crystal, space group, case, functional, surface energy [J/m²]
LaPdGa, P-62m, "(10-10) surface, 12.4 Å film", PET-OMat-S (machine-learned potential), 0.91
(11-20)-oriented rhombohedral PtAgCu5Al surface, R3m, 6.2 Å slab, PBEsol, 1.52